Simulation summary

crystal; system; theory; remark; result
Si(110):H with one H on every top-layer Si atom, after uptake of 1.6 HCl per nm²; reaction HCl(g) → HCl(surface, split or whole), 1.25 nm² supercell; rev-vdW-DF2//r²SCAN+rVV10; "r2SCAN+rVV10 missed its lab check on metals; a rebuilt layer, which a real surface needn't reach"; "mean ΔE_rxn from zero up to this coverage -0.62 eV; average reaction energy from 0.8 per nm² to this coverage -0.80 eV"
initially bare Cu(110), after adsorbing 16.7 H per nm²; reaction H(g) → H(surface), 0.72 nm² cell; r²SCAN+rVV10; "this method missed its lab check; a rebuilt layer, which a real surface needn't reach"; mean ΔE_rxn from zero up to this coverage -2.55 eV
N-adsorbed Mo(100) (θ = 5.1 N/nm², initially adsorbate-free surface); reaction N(g) → N(surface), 0.79 nm² supercell; rev-vdW-DF2//r²SCAN+rVV10; "r2SCAN+rVV10 missed its lab check; r2SCAN+rVV10's magnetism here may be an artefact"; mean ΔE_rxn from zero up to this coverage -7.73 eV
initially bare NiAl(110), after adsorbing 8.7 Cl per nm²; reaction Cl(g) → Cl(surface), 0.92 nm² cell; RPBE//r²SCAN+rVV10; r2SCAN+rVV10 missed its lab check; mean ΔE_rxn from zero up to this coverage -2.81 eV
initially bare Ni(111), after adsorbing 14.4 Cl per nm²; reaction 1/2 Cl2(g) → Cl(surface), 0.62 nm² cell; r²SCAN+rVV10; "this method missed its lab check; a rebuilt layer, which a real surface needn't reach; its electronic state is in doubt"; "mean ΔE_rxn from zero up to this coverage -1.72 eV; average reaction energy from 9.6 per nm² to this coverage -1.10 eV"
Si0.5Ge0.5(100), with OH on each dimer's Si and H on its Ge, on alternate sides of the row, after replacing 2.4 OH per nm² by Cl; reaction OH(surface) + 1/2 Cl2(g) → Cl(surface) + 1/2 O2(g) + 1/2 H2(g), 1.23 nm² supercell; HSE06//r²SCAN+rVV10; "r2SCAN+rVV10 missed its lab check on metals; one random arrangement of the alloy"; mean ΔE_rxn from zero up to this coverage 1.40 eV
hydroxylated α-Al2O3(0001), with 15.3 bridging OH per nm², after adsorbing 0.7 HCl per nm²; reaction HCl(g) → HCl(surface, split or whole), 1.37 nm² cell; RPBE//r²SCAN+rVV10; not checked against measurements; mean ΔE_rxn from zero up to this coverage -0.53 eV
OH-covered amorphous HfO₂ (6.7 nm⁻²) at a HCl coverage of 1.7 nm⁻²; reaction HCl(g) → HCl(surface, split or whole), 1.20 nm² supercell; rev-vdW-DF2//r²SCAN+rVV10; "not checked against measurements; one patch of a glass that a learned potential made"; "mean ΔE_rxn from zero up to this coverage -1.36 eV; average reaction energy from 0.8 per nm² to this coverage -1.14 eV"